Simulation summary

At the r2SCAN with HSE06's shift level, glassy gallium-germanium-selenium (17 at.% Ga, 23 at.% Ge and 60 at.% Se) (remark: a learned potential made the glass) shows a real part of the refractive index at 1550 nm of 2.681.